Calculated properties

Al5InCa5 [P-6m2], (0001) face
functional: r²SCAN
adsorption energy of the undissociated NH3 molecule with the r²SCAN meta-GGA: -0.75 eV

Sc3Ge2 [P4/mbm], (001) face
functional: r²SCAN
adsorption energy of the undissociated NH3 molecule with the r²SCAN meta-GGA: -1.02 eV

MgSc3O [Pm-3m], (100) face
functional: r²SCAN
adsorption energy of the undissociated NH3 molecule with the r²SCAN meta-GGA: -0.88 eV

Ti8CN7 [Fm-3m], (100) face
functional: r²SCAN
adsorption energy of the undissociated NH3 molecule with the r²SCAN meta-GGA: -0.70 eV

Bi5La9O5 [P4/n], (001) face
functional: r²SCAN
adsorption energy of the undissociated NH3 molecule with the r²SCAN meta-GGA: -0.73 eV

Ti4NbN4 [I4/m], (001) surface
functional: r²SCAN
adsorption energy of the undissociated NH3 molecule with the r²SCAN meta-GGA: -0.85 eV

Al9Co8Ti13 [R3m], (10-11) face
functional: r²SCAN
adsorption energy of the undissociated NH3 molecule with the r²SCAN meta-GGA: -1.33 eV

NbZrB2 [Amm2], (001) face
functional: r²SCAN
adsorption energy of the undissociated NH3 molecule with the r²SCAN meta-GGA: -1.12 eV

Hg2Gd [P6/mmm], (10-11) face
functional: r²SCAN
adsorption energy of the undissociated NH3 molecule with the r²SCAN meta-GGA: -1.10 eV

Ti4C3 [Cmmm], (201) face
functional: r²SCAN
adsorption energy of the undissociated NH3 molecule with the r²SCAN meta-GGA: -0.98 eV

Hg2Th [P63/mmc], (10-12) face
functional: r²SCAN
adsorption energy of the undissociated NH3 molecule with the r²SCAN meta-GGA: -1.17 eV

MgCaGe [Pnma], (101) face
functional: r²SCAN
adsorption energy of the undissociated NH3 molecule with the r²SCAN meta-GGA: -0.90 eV

CuCaGe3 [Cmmm], (131) face
functional: r²SCAN
adsorption energy of the undissociated NH3 molecule with the r²SCAN meta-GGA: -0.86 eV

Sn2Gd [Cmcm], (010) face
functional: r²SCAN
adsorption energy of the undissociated NH3 molecule with the r²SCAN meta-GGA: -0.91 eV

Ba3NaO [Amm2], (011) face
functional: r²SCAN
adsorption energy of the undissociated NH3 molecule with the r²SCAN meta-GGA: -0.55 eV

AgAsS [Pnma], (100) surface
functional: r²SCAN
adsorption energy of the undissociated NH3 molecule with the r²SCAN meta-GGA: -0.63 eV

Ni2LaCaSi2 [P-3m1], (10-12) face
functional: r²SCAN
adsorption energy of the undissociated NH3 molecule with the r²SCAN meta-GGA: -0.80 eV

NiCoAs2S2 [P21], (001) surface
functional: r²SCAN
adsorption energy of the undissociated NH3 molecule with the r²SCAN meta-GGA: -0.99 eV

CuDySi [P63/mmc], (10-12) face
functional: r²SCAN
adsorption energy of the undissociated NH3 molecule with the r²SCAN meta-GGA: -1.12 eV

InSc3S [Pnma], (010) face
functional: r²SCAN
adsorption energy of the undissociated NH3 molecule with the r²SCAN meta-GGA: -0.98 eV

SnLa3 [Pm-3m], (100) face
functional: r²SCAN
adsorption energy of the undissociated NH3 molecule with the r²SCAN meta-GGA: -0.78 eV

Eu2Zn2P3 [C2/m], (10-1) surface
functional: r²SCAN
adsorption energy of the undissociated NH3 molecule with the r²SCAN meta-GGA: -0.81 eV

Co12Sc2P7 [P-6], (12-31) face
functional: r²SCAN
adsorption energy of the undissociated NH3 molecule with the r²SCAN meta-GGA: -1.18 eV

Ti7Ga2O6 [C2/m], (20-1) face
functional: r²SCAN
adsorption energy of the undissociated NH3 molecule with the r²SCAN meta-GGA: -1.04 eV